formula	system	theory	remark	result
Ge-substituted α-Ga2O3 (R-3c) ([Ge] = 2.6×10²¹ cm⁻³, 6.25% of Ga sites)	periodically repeated neutral dopants, lattice constants fixed at the undoped r2SCAN values, no SOC	HSE06 on r2SCAN geometries	this method missed its lab check	Fermi level relative to the valence band maximum 6.063 eV; electron Drude effective mass 0.491 mₑ; ħω_p 2.70 eV
heavily doped GaP (F-43m) with 3.12% substitution of P by Te ([Te] = 7.7×10²⁰ cm⁻³)	periodically repeated neutral dopants, lattice constants fixed at the undoped r2SCAN values, no SOC	TASK on r2SCAN geometries	the same calculation in HSE06 missed its lab check; the sampled k-points may miss some valleys	Fermi level relative to the valence band maximum 2.541 eV; electron Drude effective mass 0.398 mₑ; ħω_p 1.63 eV
InN (P63mc) with C on 2.78% of the In sites (8.9×10²⁰ cm⁻³)	periodic array of neutral dopants, at the undoped r2SCAN lattice, site symmetry m, no spin-orbit coupling	LAK on r2SCAN geometries	the same calculation in HSE06 missed its lab check	Fermi level relative to the valence band maximum 1.675 eV; increase in the optical absorption threshold energy 1.483 eV; electron Drude effective mass 0.473 mₑ; ħω_p 1.61 eV
InAlP2 (P-4m2) with Se on 1.56% of the P sites (3.4×10²⁰ cm⁻³)	ordered alloy, periodic array of neutral dopants, at the undoped r2SCAN lattice, no spin-orbit coupling	r2SCAN	the same calculation in HSE06 missed its lab check; the sampled k-points may miss some valleys	Fermi level relative to the valence band maximum 2.081 eV; electron Drude effective mass 0.433 mₑ; ħω_p 1.04 eV
MgZnO2 (Pmc21) with Hf on 6.25% of the Mg sites (1.3×10²¹ cm⁻³)	ordered alloy, periodic array of neutral dopants, at the undoped r2SCAN lattice, no spin-orbit coupling	r2SCAN	the same calculation in HSE06 missed its lab check	Fermi level relative to the valence band maximum 4.104 eV; increase in the optical absorption threshold energy 1.471 eV; electron Drude effective mass 0.607 mₑ; ħω_p 2.45 eV
heavily doped InSb (F-43m) with 1.56% substitution of In by Sn ([Sn] = 2.3×10²⁰ cm⁻³)	periodic dopant array, charge state q = 0, cell fixed to the undoped r2SCAN+rVV10 lattice, no SOC	LAK on r2SCAN geometries	the same calculation in HSE06 missed its lab check; the sampled k-points may miss some valleys	Fermi level relative to the valence band maximum 1.083 eV; increase in the optical absorption threshold energy 0.782 eV; electron Drude effective mass 0.165 mₑ; ħω_p 1.37 eV
Ge-doped ZnO (P63mc, 2.08% of Zn sites substituted, 8.8×10²⁰ cm⁻³)	neutral dopants in a periodic supercell, lattice constants fixed at the undoped r2SCAN values, 3m site symmetry, without SOC	TASK on r2SCAN geometries	the same calculation in HSE06 missed its lab check; the Fermi level is uncertain	Fermi level relative to the valence band maximum 3.288 eV; increase in the optical absorption threshold energy 1.405 eV
InN (P63mc) with Sn on 6.25% of the In sites (2.0×10²¹ cm⁻³)	periodic array of neutral dopants, at the undoped r2SCAN lattice, no spin-orbit coupling	r2SCAN	the same calculation in HSE06 missed its lab check	Fermi level relative to the valence band maximum 2.012 eV; increase in the optical absorption threshold energy 2.210 eV; electron Drude effective mass 0.576 mₑ; ħω_p 2.19 eV